a layer of atomic H on the Si-terminated MnP-type RhSi(011) surface, axes b < a < c, 10.1 H atoms/nm²
functional: BEEF-vdW on rescaled rev-vdW-DF2 geometries
remark: the same calculation in rev-vdW-DF2 missed its lab check on pure metals
mean adsorption energy per H atom relative to gaseous ½ H₂, negative if exothermic: -0.20 eV

layer of atomic H on the ferromagnetic Ni(111) surface, 14.7 H atoms/nm²
functional: r2SCAN+rVV10 on rescaled rev-vdW-DF2 geometries
remark: the same calculation in rev-vdW-DF2 missed its lab check on pure metals
mean adsorption energy per H atom relative to gaseous ½ H₂, negative if exothermic: -0.61 eV